Formula & Case & Theory & Remark & Result \\
\hline
O-site N in amorphous In-Zn mixed oxide ([In]:[Zn] = 1:5) & site: O, original bond lengths: O–Zn 2.00 and 2.11 Å, O–In 2.15 and 2.21 Å & HISS & a learned potential made the glass; not checked against measurements, and a related check on crystals missed; one site in one model & (+/-) level's depth below the conduction band minimum 0.76 eV; (+/-) level relative to the valence band maximum 2.32 eV \\
substitutional hydrogen on an oxygen site, H_O, in amorphous indium gallium zinc oxide (In:Ga:Zn = 1:1:2) & mean over 3 sites in a 1 In + 2 Zn environment & HSE06 & a learned potential made the glass; not checked against measurements; the RPA puts such levels lower in energy; some of its traps are shallow in r2SCAN, and may ionise in a larger cell & (+/-) level's depth below the conduction band minimum -0.37 eV; E_CBM − ε(+1/-1), with any energy-lowering hop made in each charge state -0.42 eV \\